Calculated properties

When HfZrTiN3 (space group P3m1, no. 156) is calculated with DFT-HSE06, the calculated VBM–CBM gap is 0.00 eV.

When AlSb3S2Se4 (space group Cm, no. 8) is calculated with PET-MAD-S 1.6 (machine-learned potential), the atomic volume is 37.7 Å³ per atom.

When Pd4Si (space group Cmmm, no. 65) is calculated with DFT-PBEsol, the atomic volume is 14.9 Å³ per atom.

When LaPbSbO6 (space group P312) (at 5 GPa) is calculated with GW (G₀W₀@HSE06), the calculated VBM–CBM gap is 4.54 eV.